Simulation summary

Crystal, Space group, Case, Functional, Result
LiAu2SbS4, I-4, -, PBEsol, V/N 22.4 Å³ per atom
Ge4F4I3Br, Cm, -, rVV10, V/N 24.9 Å³ per atom
YZnPO, R-3m, applied [1-100]–[11-20] shear of +2.25%, HSE06, mean NN distance 2.299 Å; shortest P nearest-neighbour distance 2.363 Å; longest P–X distance (X = first-shell neighbor) 2.564 Å
PbZn4SeTe4, R3m, -, AM05, conduction-band effective mass 0.69 m0